Within DFT-r2SCAN, Be/O co-substituted wurtzite Al₀.₆₇Sc₀.₃₃N (8.33% of cation sites Be, 8.33% of anion sites O) (stress-free, one quasi-random Al28Sc16Be4N44O4 cell) is found to have a c-axis longitudinal speed of sound under open-circuit conditions of 8.60 km s⁻¹.
Within DFT-r2SCAN, Mg-substituted wurtzite ZnO (16.7% cation-site substitution) ((0001) film at 0% biaxial strain, one quasi-random Zn40Mg8O48 cell) (remark: not checked against measurements) is found to have a c-axis longitudinal speed of sound under open-circuit conditions of 6.65 km s⁻¹.
Within DFT-r2SCAN, Lu-substituted wurtzite AlN (8.33% cation-site substitution) ((0001) film at +2% biaxial strain, one quasi-random Al44Lu4N48 cell) (remark: not checked against measurements) is found to have a c-axis longitudinal speed of sound under open-circuit conditions of 9.08 km s⁻¹.
Sr-Sn co-doped wurtzite AlN with 8.33% Sr and 8.33% Sn on the cation sites (stress-free, one quasi-random Al40Sr4Sn4N48 cell) was studied in DFT-PBEsol, where its c-axis longitudinal speed of sound under open-circuit conditions equals 8.95 km s⁻¹.
Within r2SCAN+rVV10, Sc-substituted wurtzite GaN (8.33% cation-site substitution) ((0001) film at -3% biaxial strain, one quasi-random Ga44Sc4N48 cell) (remark: not checked against measurements) is found to have a c-axis longitudinal speed of sound under open-circuit conditions of 8.35 km s⁻¹.
Within DFT-PBEsol, Gd-substituted wurtzite Al₀.₈₃Sc₀.₁₇N (8.33% cation-site substitution) (stress-free, one quasi-random Al36Sc8Gd4N48 cell) is found to have a c-axis longitudinal speed of sound under open-circuit conditions of 8.32 km s⁻¹.
Li-Ta co-doped wurtzite AlN with 16.7% Li and 16.7% Ta on the cation sites (stress-free, one quasi-random Al32Li8Ta8N48 cell) was studied in DFT-HSE06, where its c-axis longitudinal speed of sound under open-circuit conditions equals 6.85 km s⁻¹.
Gd-substituted wurtzite GaN (16.7% cation-site substitution) ((0001) film at -3% biaxial strain, one quasi-random Ga40Gd8N48 cell) was studied in r2SCAN+rVV10 (remark: not checked against measurements), where its c-axis longitudinal speed of sound under open-circuit conditions equals 7.07 km s⁻¹.
Within DFT-r2SCAN, wurtzite Al₀.₆₇Sc₀.₃₃N doped with O (12.5% of anion sites), charge-compensated by cation vacancies (4.17% of cation sites) (stress-free, one quasi-random Al30Sc16N42O6 cell) is found to have a c-axis longitudinal speed of sound under open-circuit conditions of 8.52 km s⁻¹.
Gd-substituted wurtzite GaN (33.3% cation-site substitution) (stress-free, one quasi-random Ga32Gd16N48 cell) was studied in DFT-PBEsol (remark: not checked against measurements), where its c-axis longitudinal speed of sound under open-circuit conditions equals 5.72 km s⁻¹.
Within r2SCAN+rVV10, Be/O co-substituted wurtzite Al₀.₇₅Sc₀.₂₅N (8.33% of cation sites Be, 8.33% of anion sites O) (stress-free, one quasi-random Al32Sc12Be4N44O4 cell) is found to have a c-axis longitudinal speed of sound under open-circuit conditions of 9.27 km s⁻¹.
wurtzite AlN with Mg on 12.5% of the cation sites and Hf on 12.5% of the cation sites, with the dopants filling adjacent basal planes in turn (stress-free, Al36Mg6Hf6N48 cell) was studied in DFT-PBEsol, where its c-axis longitudinal speed of sound under open-circuit conditions equals 8.48 km s⁻¹.
Within DFT-PBEsol, Ca-Si co-doped wurtzite AlN with 8.33% Ca and 8.33% Si on the cation sites ((0001) film at -1% biaxial strain, one quasi-random Al40Ca4Si4N48 cell) (remark: not checked against measurements) is found to have a c-axis longitudinal speed of sound under open-circuit conditions of 10.36 km s⁻¹.
Within DFT (LDA), Ca-substituted wurtzite ZnO (8.33% cation-site substitution) (stress-free, one quasi-random Zn44Ca4O48 cell) (remark: not checked against measurements) is found to have a c-axis longitudinal speed of sound under open-circuit conditions of 6.31 km s⁻¹.
Sc-substituted wurtzite AlN (25% cation-site substitution) ((0001) film at -1% biaxial strain, one quasi-random Al36Sc12N48 cell) was studied in DFT (LDA) (remark: not checked against measurements), where its c-axis longitudinal speed of sound under open-circuit conditions equals 9.32 km s⁻¹.
Al₀.₆₇Sc₀.₃₃N (wurtzite), Ge content 6.25% of cation sites, compensating cation vacancies 2.08% of cation sites (stress-free, one quasi-random Al28Sc16Ge3N48 cell) was studied in DFT-r2SCAN, where its c-axis longitudinal speed of sound under open-circuit conditions equals 8.49 km s⁻¹.
Within DFT-r2SCAN, wurtzite AlN with Er on 50% of the cation sites (stress-free, one quasi-random Al24Er24N48 cell) is found to have a c-axis longitudinal speed of sound under open-circuit conditions of 5.75 km s⁻¹.
Ca-Ti co-doped wurtzite GaN with 12.5% Ca and 12.5% Ti on the cation sites (stress-free, one quasi-random Ga36Ca6Ti6N48 cell) was studied in DFT-HSE06 (remark: not checked against measurements), where its c-axis longitudinal speed of sound under open-circuit conditions equals 7.36 km s⁻¹.
Within DFT-r2SCAN, Zn-Ge co-doped wurtzite AlN with 16.7% Zn and 16.7% Ge on the cation sites (stress-free, one quasi-random Al32Zn8Ge8N48 cell) is found to have a c-axis longitudinal speed of sound under open-circuit conditions of 9.61 km s⁻¹.
Within DFT-HSE06, Y-substituted wurtzite GaN (41.7% cation-site substitution) (stress-free, one quasi-random Ga28Y20N48 cell) (remark: not checked against measurements) is found to have a c-axis longitudinal speed of sound under open-circuit conditions of 6.26 km s⁻¹.
Ga-Lu co-doped wurtzite AlN with 12.5% Ga and 12.5% Lu on the cation sites (stress-free, one quasi-random Al36Ga6Lu6N48 cell) was studied in DFT (LDA), where its c-axis longitudinal speed of sound under open-circuit conditions equals 8.25 km s⁻¹.
Zn₀.₆₇Mg₀.₃₃O (wurtzite), Sn content 4.17% of cation sites, compensating cation vacancies 4.17% of cation sites (stress-free, one quasi-random Zn28Mg16Sn2O48 cell) was studied in DFT-PBEsol (remark: not checked against measurements), where its c-axis longitudinal speed of sound under open-circuit conditions equals 5.51 km s⁻¹.
Mg-Ti co-doped wurtzite GaN with 12.5% Mg and 12.5% Ti on the cation sites (stress-free, one quasi-random Ga36Mg6Ti6N48 cell) was studied in DFT-r2SCAN (remark: not checked against measurements), where its c-axis longitudinal speed of sound under open-circuit conditions equals 7.71 km s⁻¹.
Y-substituted wurtzite GaN (16.7% cation-site substitution) ((0001) film at -2% biaxial strain, one quasi-random Ga40Y8N48 cell) was studied in DFT-PBEsol (remark: not checked against measurements), where its c-axis longitudinal speed of sound under open-circuit conditions equals 7.18 km s⁻¹.
Within DFT-HSE06, Y-substituted wurtzite Al₀.₇₅Sc₀.₂₅N (16.7% cation-site substitution) (stress-free, one quasi-random Al28Sc12Y8N48 cell) is found to have a c-axis longitudinal speed of sound under open-circuit conditions of 8.04 km s⁻¹.
wurtzite AlN with Ga on 4.17% of the cation sites and La on 4.17% of the cation sites (stress-free, one quasi-random Al44Ga2La2N48 cell) was studied in DFT-r2SCAN, where its c-axis longitudinal speed of sound under open-circuit conditions equals 10.27 km s⁻¹.
wurtzite AlN with Sc on 27.1% of the cation sites ((0001) film at 0% biaxial strain, one quasi-random Al35Sc13N48 cell) was studied in DFT-PBEsol (remark: not checked against measurements), where its c-axis longitudinal speed of sound under open-circuit conditions equals 8.90 km s⁻¹.
Within DFT-PBEsol, Dy-substituted wurtzite AlN (25% cation-site substitution) (stress-free, one quasi-random Al36Dy12N48 cell) is found to have a c-axis longitudinal speed of sound under open-circuit conditions of 7.33 km s⁻¹.
wurtzite ZnO with Na on 4.17% of the cation sites and Ga on 4.17% of the cation sites (stress-free, one quasi-random Zn44Na2Ga2O48 cell) was studied in DFT (LDA) (remark: not checked against measurements), where its c-axis longitudinal speed of sound under open-circuit conditions equals 6.49 km s⁻¹.
Within DFT-r2SCAN, Lu-substituted wurtzite GaN (33.3% cation-site substitution) ((0001) film at -1% biaxial strain, one quasi-random Ga32Lu16N48 cell) (remark: not checked against measurements) is found to have a c-axis longitudinal speed of sound under open-circuit conditions of 5.81 km s⁻¹.
wurtzite AlN with Zr on 6.25% of the cation sites and compensating vacancies on 2.08% of the cation sites ((0001) film at -2% biaxial strain, one quasi-random Al44Zr3N48 cell) was studied in DFT (LDA) (remark: not checked against measurements), where its c-axis longitudinal speed of sound under open-circuit conditions equals 10.33 km s⁻¹.
wurtzite GaN with Gd on 8.33% of the cation sites (stress-free, one quasi-random Ga44Gd4N48 cell) was studied in DFT-r2SCAN (remark: not checked against measurements), where its c-axis longitudinal speed of sound under open-circuit conditions equals 7.33 km s⁻¹.